Computed values

Zn(NH₂)F (space group No. 107) / r²SCAN / formation energy: -1.04 eV per atom
Li₄MgGa₂ (space group No. 166) / r²SCAN / bulk modulus: 32 GPa
CuAu₂Zn₃ (space group No. 164) / r²SCAN / calculated band gap: 0.00 eV
lanthanum monotelluride (space group No. 187), wavelength: 633, thickness: 10 / PBEsol, from the optical spectrum / plasma energy of the free electrons: 2.84 eV
LiMnF₃ (space group No. 161) / r2SCAN+U / density: 3.60 g/cm³ / energy above competing phases: 18 meV/atom
Ag₄NiCo₂MnO₈ (space group No. 10) / r2SCAN+U / formation energy: -1.04 eV per atom
lanthanum tantalate (space group No. 13) / r2SCAN, quasi-harmonic to first order / mean linear thermal expansion at 300 K by r2SCAN: 7.4 10⁻⁶/K / mean linear thermal expansion from 300 to 1000 K by r2SCAN: 8.4 10⁻⁶/K / mean Grüneisen parameter at 300 K by r2SCAN: 1.32 / thermal pressure coefficient at 300 K by r2SCAN: 3.08 MPa/K / thermal expansion along a at 300 K by r2SCAN: 3.2 10⁻⁶/K / thermal expansion along b at 300 K by r2SCAN: 12.3 10⁻⁶/K; vs observed: LaTaO4 (layered perovskite): linear thermal expansion coefficient 5.33 10⁻⁶/K (dilatometry)
Fe₁₃Si₃ (space group No. 221) / r²SCAN / largest atomic moment: 2.85 μB / magnetisation: 2.01 T / size of the spin polarisation at Fermi level: 48 % / lead of parallel spins over the best other order: 94 meV per magnetic atom
TiSnCl₆(21̄1̄3) slab (space group No. 148) / r2SCAN+rVV10 / surface energy: 0.24 J/m²
beta-GaS (space group P63/mmc) / PBEsol, with HSE06's band energies / weighted electron mobility, the mobility times the density-of-states mass to the power 3/2: 180 cm²/(V s) / electron mobility along c, where the crystal is tetragonal, trigonal or hexagonal: 19 cm²/(V s) / valley factor of the electrons: 10.5
V₃OsN (space group No. 221) / r²SCAN / magnetic moment: 0.00 μB per atom
cadmium diarsenide (space group No. 92), temperature: 300, bands: hse06, doping: 20 / Boltzmann transport at a constant relaxation time (r2SCAN's bands fitted to HSE06's, with spin-orbit coupling) / Seebeck coefficient with 10²⁰ holes per cm³ at 300 K from the bands alone: 192 μV/K / conductivity mass with 10²⁰ holes per cm³ at 300 K: 0.80 mₑ / complexity factor with 10²⁰ holes per cm³ at 300 K: 3.8 / peak power factor with holes at 300 K for 10 fs: 13.4 μW/(cm K²) / peak power factor with holes at 300 K for 10 fs along the best axis: 19.0 μW/(cm K²) / ratio of the best axis's peak power factor with holes at 300 K to the worst axis's at that doping: 1.8